DFT results

SrNi2Zn3 (P6/mmm, No. 191) by rev-vdW-DF2 → density of electronic states g(E) within roughly 0.4 eV on either side of the Fermi level 0.513 states/eV per atom
SrCa5Se6 (C2/m, No. 12), As substitutional on Se (AsSe) (site 1 of 2), 1-in-18 replacement by r2SCAN → lattice parameter a 7.379 Å, cell length b 12.75 Å, cell length c 7.309 Å, mean distance between the dopant and its 6 nearest neighbours 3.024 Å, change in average atomic volume 0.285 %
Nb6PtAg (Pm-3, No. 200), Ni substitutional on Pt (NiPt), 1-in-4 replacement by r2SCAN → lattice parameter a 5.183 Å, mean distance between the dopant and its 12 nearest neighbours 2.842 Å, change in average atomic volume -0.704 %
Al8P6AsSb (Amm2, No. 38), neutral Al vacancy defect (VAl) (next to 4 P), 32 atoms/cell by PBEsol → computed largest energy gap near the Fermi level 0.893 eV, computed highest occupied to lowest unoccupied eigenvalue gap 0.000 eV